crystal  symmetry  system  functional  result
tetragonal Cd2GeTe4  I-4, #82  Cu interstitial  r2SCAN+rVV10  volume occupied by a single inserted Cu atom 19.1 Å^3; net cell magnetic moment change ΔM for one added Cu atom 0.00 μB
orthorhombic Ca2O5Sc2  Pbam, #55  H interstitial  r2SCAN, against HSE06's band edges  depth of the donor charge transition level from the CBM 1.38 eV; deepest defect transition level, from the nearer of the VBM and CBM 1.38 eV; acceptor level above the VBM 3.59 eV; H⁺ interstitial formation energy at the top of the valence band (chemical potential from H2 gas) -1.76 eV